Simulation summary

Ni2GeSi (Pmc21) was studied in MACE-MPA-0 (machine-learned potential), where its formation energy equals -0.39 eV per atom. ilmenite-type zinc metastannate (R-3) was studied in AM05, where its formation energy equals -1.48 eV per atom. Hg1 Pt2 Te3 (P-3m1) was studied in DFT (PBEsol) (remark: doubtful), where its formation energy equals -0.31 eV per atom. Sb4 Se3 Te3 (C2/m) was studied in TPSS (remark: doubtful: it includes the strain energy of another functional's geometry), where its formation energy equals -0.20 eV per atom. Within DFT (PBEsol), Nb6AlSn (Pm-3) is found to have a formation energy of -0.20 eV per atom. Within SevenNet-0+D3(BJ) (machine-learned potential), a sheet of BiSbTe3 (Cm) (1 layer) is found to have a formation energy of -0.11 eV per atom. Cd1 Ge1 O6 Sn1 Zn1 (R3) was studied in r2SCAN meta-GGA, where its formation energy equals -1.67 eV per atom. Cu1 In1 S1 Se1 (P3m1) was studied in WC (remark: doubtful: it includes the strain energy of another functional's geometry), where its formation energy equals -0.34 eV per atom.